Computed values

We ran MACE-MPA-0 (machine-learned potential) on the monoclinic W₆C₅(110) surface (space group C2/m) (4.4 Å thick film) and found that its γ_surf is 2.53 J/m^2.
We ran DFT (LDA) on In substituting for Ge (site 5 of 7) in Ge7C (space group P3m1) (1 in 28) (remark: doubtful: it includes the strain energy of another functional's geometry) and found that its substitutional energy is 0.93 eV.
When A15 triniobium germanide is calculated with rev-vdW-DF2 (remark: doubtful), the near-Fermi-level density of states (DOS, window half-width ≈ 0.4 eV) is 1.037 states/eV per atom.
We ran DFT-PBE on the rocksalt scandium(III) nitride(110) surface (space group Fm3̄m) (8.0 Å thick film) and found that its near-Fermi-level density of states (DOS, window half-width ≈ 0.2 eV) is 0.109 states/eV per atom.
We ran DFT-PBE on the hexagonal magnesium telluride(101̄0) surface (space group P6₃mc) (12.0 Å thick film) and found that its electron affinity (EA) is 3.68 eV.
When the cubic nickel antimonide sulfide(001) surface (space group P2₁3) (5.9 Å thick film) is calculated with DFT (LDA), the electron work function is 4.78 eV.
We ran PET-OMat-S (machine-learned potential) on the trigonal In₃NPAs(112̄0) surface (space group P3m1) (4.0 Å thick film) and found that its γ_surf is 0.31 J/m^2.
When cubic Pa₃Sb₄ (space group I4̄3d) is calculated with SevenNet-l3i5 (machine-learned potential), the incompressibility is 77 GPa.
We ran DFT-PBEsol on the tetragonal CaCo₂As₂(101) surface (space group I4/mmm) (7.4 Å thick film) and found that its average distance from each atom to its closest neighbor is 2.379 Å, its slab thickness between the outermost nuclei is 6.503 Å and its shortest interatomic distance is 2.210 Å.
We ran r2SCAN+rVV10 on In2AsP (space group P3m1) and found that its incompressibility is 65 GPa.
We ran AM05 on the (10-10) surface of Zr2BC (space group R-3m) (4.8 Å film) and found that its near-Fermi-level density of states (DOS, window half-width ≈ 0.2 eV) is 0.636 states/eV per atom.
Experiment gives SnS2 (P-3m1) an electron affinity of 4.16 eV (single crystal, 300 K, slight surface contamination, possible band bending, XPS and IPES). When a free-standing 2D crystal of 2H-stannic sulfide (space group P3̄m1) (thickness of 3 layers) is calculated with r2SCAN+D3(BJ), the electron affinity (EA) is 5.19 eV.